DFT results

With MACE-MPA-0 (machine-learned potential), we obtain for rhombohedral Hg3Se4Zn (space group R3m) an E_form of -0.32 eV per atom.
Calculations on Hf2CN4 (space group P-3m1) with BEEF-vdW yield an E_form of -1.13 eV per atom.